First-principles data

- Cs2SeS2 [Cmc21], -2% uniaxial strain along [001]: M06-2X theoretical band gap 4.4 eV
- AlBrF [P1̄]: r2SCAN+D3(BJ) theoretical band gap 3.6 eV
- ordered Zr₀.₂Ti₀.₈Se₂ [P3̄m1], at 3 GPa: HSE06+D3(BJ) theoretical band gap 0.0 eV
- Hf2S3Te [C2/m]: HSE06+D3(BJ) theoretical band gap 0.5 eV
- BiF₅Sr [Immm]: PBEsol theoretical band gap 3.7 eV
- In₂O₇Ti₂ [C2/m]: PBEsol theoretical band gap 3.2 eV
- C₃Si₂ [Imm2], at 3 GPa: optB88-vdW theoretical band gap 0.0 eV
- MnSe₅Ta [P2₁/m]: HSE06 (remark: not the ground state) theoretical band gap 0.0 eV
- Ag₃Ga₂Te₆Tl [I4̄]: HSE06 theoretical band gap 0.7 eV
- CaCuAs [P-6m2]: r2SCAN theoretical band gap 0.0 eV
- AgIr₅ [P4/mmm]: GAM theoretical band gap 0.0 eV
- ordered Al₀.₅Ga₀.₅NbO₄ [Cm], -0.5% uniaxial strain along [001]: GW (G₀W₀@r2SCAN) theoretical band gap 5.5 eV
- CuAu-ordered CuInS₂, +1.6% biaxial strain in the (001) plane, other dimensions held: PBE0 theoretical band gap 1.2 eV; vs expt.: unstrained CuInS2 (phase not stated): band gap 1.45 eV (photocathode material)
- Mg₂Se₂TeZn [I4̄m2], +2.25% shear strain between [100] and [001]: HSE06 theoretical band gap 2.5 eV
- ordered Cs₂Tl₂Te₂Se₀.₅S₀.₅ [P1̄]: HSE06 theoretical band gap 0.0 eV
- HfPt₂Se₄Te₂ [Cm]: LDA theoretical band gap 0.0 eV
- Cu₂O₆ScTa [R3]: MGGAC theoretical band gap 0.0 eV
- HfO₂ [P4₂/nmc]: HSE06 theoretical band gap 6.4 eV; vs expt.: HfO2 (phase not stated): band gap 6.0 eV (gate oxide)
- STaTe [F4̄3m]: HSE06 theoretical band gap 0.0 eV
- N₃Ti₄ [I4/mmm]: LDA theoretical band gap 0.0 eV
- ordered Cu₂In₀.₅Al₀.₅ [C2/m]: MVS theoretical band gap 0.0 eV
- Cs₃F₆Sc [Fm3̄m]: PBEsol theoretical band gap 6.3 eV
- alpha-BeO: HSE06 theoretical band gap 9.5 eV; vs expt.: band gap 10.6 eV
- As₄NbTi₄VZr₂ [Amm2]: HSEsol theoretical band gap 0.0 eV